Simulation summary

CA6 (space group P63mc, No. 186) by DFT (r2SCAN) → bulk modulus K 202 GPa
W3MoSe4S4 (space group P3m1, No. 156) by r²SCAN+rVV10 → bulk modulus K 56 GPa
BaAg2SiTe4 (space group I222, No. 23) by r²SCAN+rVV10 → bulk modulus K 32 GPa
YRu (space group Pm-3m) by DFT (r2SCAN) → bulk modulus K 119 GPa
orthorhombic copper germanium selenide (space group Imm2, No. 44) by DFT (r2SCAN) → bulk modulus K 68 GPa
La2Ir2Al3 (space group C2/m) by DFT (r2SCAN) → bulk modulus K 104 GPa
palladium(II) diphosphate (space group C2/c, No. 15) by DFT (r2SCAN) → bulk modulus K 62 GPa
Mn5ZnGa4 (space group P4/mmm) by DFT (r2SCAN) → bulk modulus K 92 GPa
TaSeS (space group R3m) by r²SCAN+rVV10 → bulk modulus K 50 GPa
C7H7LiO4 (space group P21/c, No. 14) by r²SCAN+rVV10 → bulk modulus K 16 GPa
ScZrN (space group P-6m2, No. 187) by DFT (r2SCAN) → bulk modulus K 125 GPa
Ti2IrPdGa2 (space group P-6m2, No. 187) by DFT (r2SCAN) → bulk modulus K 158 GPa
Mg2Au2Sb (space group P4/mbm) by DFT (r2SCAN) → bulk modulus K 80 GPa
gadolinium dioxycarbonate (space group Cmcm, No. 63) by DFT (r2SCAN) → bulk modulus K 134 GPa
ScMn2Al10 (space group Cmcm, No. 63) by DFT (r2SCAN) → bulk modulus K 93 GPa
TiCu3Al2 (space group P63/mmc) by DFT (r2SCAN) → bulk modulus K 139 GPa